First-principles data

Calculations on Ni on Al's site in wurtzite AlN (P63mc) (charge -1, 2 unpaired electrons) with DFT (r2SCAN) yield a Ni off-site displacement Δr of 0.05 Å.